* gas-phase reaction AsH2(NiPr2) → AsH + HNiPr2: CCSD(T)//PBE0-D3(BJ) (remark: not checked against measurements) reaction enthalpy change, ΔH_rxn (298 K) 109.3 kJ/mol
* cuprite Cu2O, Zn_{i} migration, path: the lowest for long-range travel, charge 0: PBEsol (remark: a rival form or path lies close; not checked against measurements) pressure derivative of the migration barrier, dE_m/dP 4.8 Å³, lowest slope of migration energy vs. tensile biaxial strain in the (001) plane among hop orientations -17 meV/%, highest slope of migration energy vs. tensile biaxial strain in the (001) plane among hop orientations 4 meV/%, lower limit over orientations of the slope of hopping barrier versus tensile strain, uniaxial loading along [110] -54 meV/%, (∂Em/∂ε)_max over orientations, uniaxial stress along [110], tension positive 50 meV/%
* gaseous BCl2(OSiMe3)⁻, doublet, anion of: dichloro(trimethylsiloxy)borane: ωB97X-D3(BJ) (remark: the ion is at best metastable) Hirshfeld charge on B -0.06 e, lowest Hirshfeld (stockholder) charge at any one chlorine centre -0.29 e, highest q_Hirshfeld among the Cl atoms -0.28 e, Hirshfeld charge on the trimethylsiloxo ligand -0.37 e, Hirshfeld spin density on B 0.68, Hirshfeld Nα − Nβ for each Cl atom 0.11
* amorphous Ga-Zn-O with Ga:Zn = 5:1, O atom (bonded to 3 Ga; 2.51 Å from the defect) at interstitial H (charge -1; as a hydroxyl; nearest metals Zn at 2.4 Å, Ga at 2.4 Å, Ga at 2.9 Å, Ga at 3.1 Å and Ga at 3.6 Å): HSE06 on r²SCAN geometries (remark: such values missed their lab check; a learned potential made the glass; metals trap two of the electrons, and in HSE06 such forms are almost never as stable as charge +1; includes a lasting rearrangement of the glass) C_Q(¹⁷O) 5.59 MHz
* gas-phase dissociative electron attachment e⁻ + MoCl4(NCMe) → MoCl3(NCMe) + Cl⁻, NCMe: acetonitrile: B2GP-PLYP-D3(BJ)//ωB97X-D3(BJ) (remark: not checked against measurements) thermochemical threshold Eth(0 K) 0.03 eV
* the transition state of the gas-phase ligand exchange VCl4 + Al(CH3)3 → V(CH3)Cl3 + Al(CH3)2Cl, doublet path: ωB97X-D3(BJ) distance between the V and Cl atoms of the bond being broken 2.18 Å, MBO of the breaking V–Cl bond 0.99, distance between the Al and C atoms of the bond being broken 1.98 Å, MBO of the breaking Al–C bond 0.96, V-C distance (forming bond) 3.16 Å, Mayer bond order of the developing vanadium–carbon bond 0.09
* monoclinic HfO2 (space group P2_1/c), C_{O}-Sr_{Hf} complex, charge +4, at a 3-fold site of O, C1 symmetry, local vibrational mode: the 4th highest of 4: r²SCAN (remark: may lie within the host's longitudinal optical band) proportion of the vibrational mode's kinetic energy localised on the carbon of the defect 0.68, fraction of the mode's kinetic energy on an O atom 1.28 Å from the defect's C (larger fraction of 2 such atoms) 0.10, fractional contribution to the mode's kinetic energy from the smaller contributor of 2 oxygen atoms 1.28 Å from the defect's carbon 0.09, normalized kinetic energy distribution (KED) weight in the mode for a neighboring O atom 1.29 Å away from the defect's C 0.08
* clean Ru(0001), inhibitor layer of butylphosphonic acid (bound by BuPO3H2 → PC4H10O3* + ½ H2), 1.57 nm² periodic slab model: r²SCAN+rVV10 (remark: this method missed its lab check on layers' densities and losses) differential reaction energy per molecule between coverages of 0 and 0.6 nm⁻² -2.27 eV, differential reaction energy per molecule between coverages of 0.6 and 1.3 nm⁻² -2.93 eV, differential reaction energy per molecule between coverages of 1.3 and 1.9 nm⁻² -2.78 eV, differential reaction energy per molecule between coverages of 1.9 and 2.5 nm⁻² -2.30 eV, differential reaction energy per molecule between coverages of 2.5 and 3.2 nm⁻² -2.65 eV, differential reaction energy per molecule between coverages of 3.2 and 3.8 nm⁻² -2.69 eV
* gaseous CHF3, name: trifluoromethane: ωB97M-V//ωB97X-D3(BJ) F 2p AO contribution to the ionized MO (vertical ionization) 69 %, H 1s AO contribution to the ionized MO (vertical ionization) 20 %, C 2p AO contribution to the ionized MO (vertical ionization) 6 %, root-mean-square orbital radius r_rms of the electron removed by vertical ionization 1.4 Å
* bare NiAl(110), C atom (bonded to 2 H and 2 C; one of 2 alike) of intact adsorbed BuSH, coverage 1.08 per nm²: r²SCAN ΔSCF on r²SCAN+rVV10 geometries (remark: its lab check passed, but had no case like this; the hole is probably overscreened in this small cell) binding energy Eb of the carbon 1s level with respect to the Fermi energy after calibration to one experimental line 285.13 eV
* OH-terminated β-Ga2O3(010) with 5.8 terminal OH/nm² plus 5.8 bridging OH/nm², reaction O-H* + AlMe2(OiPr) → O-AlMe(OiPr)* + CH4 (first ligand exchange), 1.37 nm² simulation cell: transition-state theory on rev-vdW-DF2//r²SCAN+rVV10 (remark: r2SCAN+rVV10 missed its lab check on barriers) log10 of the surface reaction rate constant in s⁻¹, starting from the adsorbed state, at 100 °C 4.4, log10 of the surface reaction rate constant in s⁻¹, starting from the adsorbed state, at 200 °C 6.0, log10 of the surface reaction rate constant in s⁻¹, starting from the adsorbed state, at 300 °C 7.0, log10 of the surface reaction rate constant in s⁻¹, starting from the adsorbed state, at 400 °C 7.7
* C (space group Fd-3m), interstitial Fe: r²SCAN (remark: a lower state may be missing) unpaired-spin count for q = +2 0.0, unpaired-spin count for q = +1 1, unpaired-spin count for q = 0 2, unpaired-spin count for q = -1 1, unpaired-spin count for q = -2 0.0, Fe site-projected magnetic moment inside the PAW augmentation sphere, defect charge +1 0.68 μB